Simulation summary

Calculations on an In atom (with a share of the trapped electrons; neighbours O at 2.10, 2.11, 2.17 and 2.18 Å; nearest metal In at 2.86 Å; 2.38 Å from the defect) at an O vacancy holding one H (charge -1; as H on metal; the missing O was bonded to 2 In and 1 Ga; nearest metals In at 1.8 Å, Ga at 2.1 Å, In at 2.4 Å, In at 3.5 Å and Ga at 3.5 Å) in amorphous InGaZnO4 (cooled at 270 K/ps) with DFT (r2SCAN) (remark: not checked against measurements; a learned potential made the glass; it may ionize in a larger cell; metals trap two of the electrons, and in HSE06 such forms are almost never as stable as charge +1; without the cell's charged background, about 0.2 eV higher per unit of positive charge; with the core hole its sign may differ) yield an initial-state In 1s core-level binding energy shift relative to the In average in the defect-free film of -0.10 eV and an In 1s binding energy shift in the initial-state approximation, relative to the same atom without the defect of 0.13 eV.